phosphorus in place of silicon close to where SiO2 meets the polar surfaces of the 4H polytype of SiC, 3.2 Å deep in 4H-SiC, interface 1, Si-face (0001) 4H-SiC/SiO2 by r²SCAN (remark: one site in one model; shallow levels aren't counted) => charge state stable throughout the bandgap of 4H-SiC 1 e